Computed values

Compound; Symmetry; System; Theory; Result
Ba2ZnMoO6; Fm-3m; (100) surface, ending in half a plane of Ba over O; DFT-r2SCAN; surface energy 0.98 J/m2
Ba2Cu2Cd2S5 (10-1); No. 12; Cd-terminated, with S beneath; DFT-r2SCAN; "filled surface states above valence top 0.16 eV; tensile surface stress averaged over directions 0.6 N/m"
Ni3Mo2O8(TeO3); C2/m; (110) surface, ending in O over Ni, O (out of MoO2), MoO (out of MoO2), O and O; r2SCAN+U; surface energy 0.72 J/m2
Ga2GeSe; No. 122; Ga monovacancy, in the growth that favours it most; r2SCAN with HSE06 band edges; "formation energy with Fermi level at valence band top (charge +3) 2.94 eV; formation energy with Fermi level at valence band top (charge +2) 2.47 eV; formation energy with Fermi level at valence band top (charge +1) 1.99 eV; formation energy with Fermi level at valence band top (charge -1) 2.54 eV; formation energy with Fermi level at valence band top (charge -2) 3.62 eV; formation energy with Fermi level at valence band top (charge -3) 4.92 eV"